Computed values

* niobium molybdenum tungsten selenide (Nb2MoWSe8) [Pm], +2% biaxial strain in the (001) plane: MVS (remark: doubtful: the cells may differ in a second way, such as a distortion that only some of them made, so their differences needn't come from the stated change) power reflection coefficient at 589 nm 35.02 %, refractive index at a wavelength of 589 nm 3.751, k (589 nm) 0.720, refractive index at a wavelength of 193 nm 1.713, k (193 nm) 2.153